La3TiAl2O9 (space group Cmmm), +1.6% biaxial strain in the (001) plane, other dimensions held / DFT (r2SCAN) / calculated band gap 0.00 eV